Computed values

| Crystal | Space group | Method | D(EF) with spin-orbit interaction [per eV per atom] |
|---|---|---|---|
| hexagonal ZrAuGa | P-6m2, #187 | r2SCAN | 0.31 |